First-principles data

In2PAs (Pca21), neutral As-on-In antisite (next to 1 As and 3 P), 32-atom cell, from the pure elements / r²SCAN / E_form 1.42 eV
AlBBaF₂O₃ (P6₃/m, hexagonal), neutral boron vacancy, 48-atom supercell, referenced to the pure elements / GGA-PBEsol / E_form 11.64 eV
Al₃As₄Ga (P3m1, trigonal), neutral arsenic vacancy (site 4 of 8), 64-atom supercell, referenced to the pure elements / BEEF-vdW (remark: doubtful: it includes the strain energy of another functional's geometry) / E_form 3.43 eV
Ca3Mg4Ge4 (C2/m), neutral Mg vacancy, 33-atom cell, from the pure elements / GGA-PBEsol / E_form 1.10 eV
Zr5Sb3 (P63/mcm), neutral Sb-on-Zr antisite (8-fold site), 48-atom cell, Sb-rich / AM05 (remark: doubtful: it includes the strain energy of another functional's geometry) / E_form 0.96 eV
Hf₆O (P3̄1m, trigonal), neutral interstitial hydrogen atom, Hf-rich case, periodic cell with 28 atoms / r²SCAN / E_form -0.39 eV
PdS₈Ti₄ (C2/m, monoclinic), neutral sulfur vacancy (site 2 of 3), 26-atom supercell, referenced to the pure elements / HSE (remark: doubtful: it includes the strain energy of another functional's geometry) / E_form 2.58 eV
Ca₂GeP₂ (Cmc2₁, orthorhombic), neutral calcium-on-germanium antisite, 30-atom supercell, referenced to the pure elements / SevenNet-l3i5 (machine-learned potential) / E_form -0.71 eV